Simulation summary

When rhombohedral NiPdO2 in R-3m is calculated with r²SCAN, the shear modulus is 67 GPa and the Young's modulus is 181 GPa.

When monoclinic Ca2Zn5Ge in P2_1/m is calculated with r2SCAN+rVV10, the shear modulus is 41 GPa and the Young's modulus is 101 GPa.

When monoclinic Na2Mn2C12O12·2H2O in P2_1/c is calculated with r²SCAN, the shear modulus is 20 GPa and the Young's modulus is 51 GPa.

When cubic MnFeCoGe in F-43m is calculated with r²SCAN, the shear modulus is 97 GPa and the Young's modulus is 251 GPa.

We ran r2SCAN+rVV10 on tetragonal Li2NiOF2 in P4/nmm and found that its shear modulus is 73 GPa and its Young's modulus is 181 GPa.

We ran r²SCAN on orthorhombic DyScPtCu in Pmc2_1 and found that its shear modulus is 31 GPa and its Young's modulus is 84 GPa.

We ran r²SCAN on monoclinic La2ZnSnO6 in P2_1/c and found that its shear modulus is 61 GPa and its Young's modulus is 162 GPa.

When cubic Sc2MgHg in Fm-3m is calculated with r²SCAN, the shear modulus is 37 GPa and the Young's modulus is 93 GPa.